Calculated properties

We ran HSEsol on MgNi3C [Pm-3m] and found that its spin moment of Ni is 0.25 μB.